Calculations on Na₂Li₂CaP₂ (R-3m) (-2.4% strain along [1-100], no Poisson relaxation) with HSE06 yield a computed electronic band gap of 1.80 eV.
Calculations on Ca₄InGa₅Si₂ (Imm2) with r2SCAN yield a computed electronic band gap of 0.00 eV.
Calculations on MgBeCd₄Se₂Te₄ (C2) with GLLB-SC yield a computed electronic band gap of 1.79 eV.
With HSEsol, we obtain for Rb₂ThAu₂Se₄ (C2/m) (in the Rb₂ThAu₂Te₄ lattice) a computed electronic band gap of 1.74 eV.
Measurements on InSb (F-43m) find a band gap of 0.18 eV (cubic, 300 K). With HISS, we obtain for indium antimonide a computed electronic band gap of 0.70 eV.
With r2SCAN, we obtain for cristobalite-type boron arsenate (I-4) ((110) in-plane biaxial strain of +2.4%, no out-of-plane cell relaxation) a computed electronic band gap of 5.26 eV.
With r2SCAN+D3(BJ), we obtain for Al₃Se₂S₂ (C2/m) a computed electronic band gap of 0.00 eV.
With PBEsol, we obtain for In₄Sb₃P (Cm) a computed electronic band gap of 0.00 eV.